Simulation summary

Ge7Si9(1-10) surface in P1 | r2SCAN meta-GGA (remark: may be polar) | surface formation energy 1.42 J/m²